DFT-PBEsol run on AgCu2Se4V (P-42m, tetragonal) finished: calculated lowest direct band-gap energy E_dir = 1.107 eV
rev-vdW-DF2 run on Cu3S3TaTe (R3m, rhombohedral) finished: calculated lowest direct band-gap energy E_dir = 2.044 eV
DFT-PBEsol run on In3AlN4 (P-43m) finished: calculated lowest direct band-gap energy E_dir = 0.527 eV
mTASK run on MgPoTeZn (Cc, monoclinic) finished: calculated lowest direct band-gap energy E_dir = 2.845 eV